First-principles data

## VRh$_2$Zn (P4/mmm)
r²SCAN results
plasma frequency: 3.70 eV
r.m.s. Fermi speed: 3.63 ×10⁵ m/s
interconnect figure of merit ρλ: 14.6 ×10⁻¹⁶ Ω m²
ω$_p$,min: 3.64 eV
maximum plasma energy ħω_p: 3.83 eV
figure of merit ρλ along the optimal transport axis: 14.1 ×10⁻¹⁶ Ω m²

## Cs2AgScBr6 (Fm-3m)
r²SCAN+rVV10 results
mean atomic volume: 32.5 A^3/atom